{"compound": "BN (boron nitride)", "space_group": "F4̄3m, cubic", "system": "complex of a silicon-for-boron substitution and a carbon-for-nitrogen substitution, charge +1, spin 1/2, about C3v symmetry, nucleus: B with 3 N at 1.56 to 1.58 Å and 1 C at 1.57 Å, 1.57 Å from the atom with the most spin, mean of 3 alike", "method": "HSE06", "remark": "probably depends on the cell's size; in a test radical the isotropic part was over 25% off the all-electron value", "¹¹B Fermi contact term A_iso [MHz]": -12.5, "¹¹B anisotropic hyperfine constant b (A∥ = a + 2b) [MHz]": 2.07}